First-principles data

Within PBE, the Fe-Pt-Co compound Fe$_3$Pt$_2$Co$_3$ (space group P$\bar{4}$m2) (under biaxial strain of +0.5% in the (001) plane) is found to have a DOS near E$_F$ (about ±0.2 eV) of 0.986 states/eV per atom, a spin polarisation of the electronic states near the Fermi level of -61.81 %, a largest local magnetic moment (spin contribution) of 2.797 Bohr magnetons, a strain energy per atom of 0.362 meV atom⁻¹ and a mean in-plane normal stress in the tension-positive convention of 1.126 GPa.
Within TPSS, lithium silver indium germanide (Li$_4$AgInGe$_2$) (space group R$\bar{3}$m) is found to have a DOS near E$_F$ (about ±0.2 eV) of 0.315 states/eV per atom.
Hf2Pd (space group I4/mmm) was studied in PBE+SOC, where its DOS near E$_F$ (about ±0.2 eV) equals 0.600 states/eV per atom and its Fermi velocity averaged over the Fermi surface equals 4.683 10⁵ m/s.
Fe7Co (space group Im-3m) (-1% biaxial strain in the (001) plane) was studied in r²SCAN, where its DOS near E$_F$ (about ±0.2 eV) equals 0.651 states/eV per atom, its spin polarisation of the electronic states near the Fermi level equals -62.01 %, its largest local magnetic moment (spin contribution) equals 2.729 Bohr magnetons, its strain energy per atom equals 1.421 meV atom⁻¹ and its mean in-plane normal stress in the tension-positive convention equals -1.964 GPa.
titanium niobium aluminum carbide (TiNbAlC) (space group P$\bar{3}$m1) was studied in PBE, where its DOS near E$_F$ (about ±0.2 eV) equals 0.305 states/eV per atom.
SiGe$_2$C (space group P$\bar{4}$m2) (+1.5% uniaxial deformation along [100]) was studied in PBEsol, where its DOS near E$_F$ (about ±0.2 eV) equals 0.074 states/eV per atom, its strain energy per atom equals 1.864 meV atom⁻¹ and its uniaxial stress (tension positive) equals 2.508 GPa.
bismuth ruthenium iron oxide (Bi$_2$RuFeO$_6$) (space group R3) (-1.6% uniaxial deformation along [0001]) was studied in r²SCAN, where its DOS near E$_F$ (about ±0.2 eV) equals 0.357 states/eV per atom, its spin polarisation of the electronic states near the Fermi level equals -99.97 %, its largest local magnetic moment (spin contribution) equals 3.937 Bohr magnetons, its strain energy per atom equals 0.972 meV atom⁻¹ and its uniaxial stress (tension positive) equals -1.297 GPa.
Zr2Ni (space group I4/mcm) was studied in PBEsol, where its DOS near E$_F$ (about ±0.2 eV) equals 1.026 states/eV per atom and its m.p. equals 1293 K. Experimentally, it has a melting point of 1440 K (CuAl2 type (C16)).